formula & symmetry & functional & remark & H₂ release energy [eV per molecule] \\
\hline
Li2B12H12 & Fm-3 & DFT-r2SCAN & the crystal is unstable & 0.87 \\
NbZr₂H₆ & Immm, orthorhombic & DFT-r2SCAN & the crystal is unstable & 0.26 \\
SrAlH5 & Pbcm & DFT-r2SCAN & the crystal is unstable & 0.38 \\
Na₃B₂H₈ & R3̄m, rhombohedral & DFT-r2SCAN & the crystal is unstable & 0.66 \\